Computed values

[r²SCAN+rVV10] amorphous Ta38Nb30Zr22Y10 oxide (remark: a learned potential made the glass): harmonic heat capacity at 500 K = 0.446 J g⁻¹ K⁻¹, harmonic heat capacity at 600 K = 0.462 J g⁻¹ K⁻¹